First-principles data

* nitrided SiO2 on Si0.75Ge0.25(110) strained to Si, model's 21 Si atoms bonded to two Ge and two Si in the Si0.75Ge0.25 in a stack: PBEsol on HSE06 geometries (remark: atoms' shifts narrowly missed their lab check; one small model of the interface; the frozen core made Si's shifts 12% too large in test molecules) mean initial-state Si 2p binding-energy shift (relative to the mean line inside the Si0.75Ge0.25) -0.01 eV, lowest initial-state Si 2p binding-energy shift (relative to the mean line inside the Si0.75Ge0.25) -0.20 eV, highest initial-state Si 2p binding-energy shift (relative to the mean line inside the Si0.75Ge0.25) 0.12 eV
* elementary step Al(N(CH3)2)(Cp)* → Al(Cp)* + N(CH3)2* on the Al/Co termination of CoAl(110): rev-vdW-DF2 (remark: this method missed its lab check) activation barrier from the adsorbed reactant 1.17 eV
* In-Ga-Zn oxide (amorphous, 5:1:6 metal atomic ratio), O atom (bonded to 3 In at 2.07 to 2.20 Å), non-defective cell, melt-quench realization 2: r2SCAN (remark: such values missed their lab check; a learned potential made the glass; the sign means little, as η is near 1) quadrupole coupling C_Q of ¹⁷O -2.98 MHz, field-gradient asymmetry η 0.95
* amorphous InGaZnO4 of low density (4.75 g/cm³), O atom (bonded to 1 In, 1 Ga and 1 Zn; 3.92 Å from the defect) (the lower in coupling of 2 such) at interstitial H (charge +1; as a hydroxyl; nearest metals Zn at 2.5 Å, Ga at 2.6 Å, Zn at 2.6 Å, In at 2.6 Å and In at 2.8 Å): HSE06 on r2SCAN geometries (remark: such values missed their lab check; a learned potential made the glass) quadrupole coupling C_Q of ¹⁷O 4.09 MHz